First-principles data

Ti2BO (space group Pmmm, orthorhombic) was studied in r2SCAN meta-GGA, where its highest magnetic moment on any atom equals 0.32 Bohr magnetons, its μ_0M_s equals 0.00 T, its abs(P(E_F)) equals 0.00 % and its energy gain of the FM state over the most stable alternative spin configuration equals -6 meV per magnetic atom. Hf6Sc8N9 (space group R-3m, rhombohedral) was studied in r2SCAN meta-GGA (remark: the magnetic order is undecided), where its highest magnetic moment on any atom equals 0.13 Bohr magnetons, its μ_0M_s equals 0.03 T and its abs(P(E_F)) equals 23 %. Within r2SCAN+U, Ca4Ni4MnO3(PO4)(P2O7)3 (space group P1) (remark: the magnetic order is undecided) is found to have a highest magnetic moment on any atom of 1.75 Bohr magnetons, a μ_0M_s of 0.05 T and an energy gain of the FM state over the most stable alternative spin configuration of -22.7 meV per magnetic atom. MnFeSnSb2P6O24 (space group R3, rhombohedral) was studied in r2SCAN+U (remark: the magnetic order is undecided), where its highest magnetic moment on any atom equals 4.32 Bohr magnetons, its μ_0M_s equals 0.23 T and its energy gain of the FM state over the most stable alternative spin configuration equals -1 meV per magnetic atom.